DFT results

pseudomorphic Pt on bare c-TaN(100), 2 ML | r²SCAN+rVV10 (remark: includes a change of the substrate itself; a soft, vacancy-free slab, unlike the real crystal) | min. distance, first deposited layer to substrate nitrogen atoms 2.17 Å | QTAIM (Bader) charge per atom of the first layer -0.34 e | d-band center of the top layer relative to the Fermi level -1.54 eV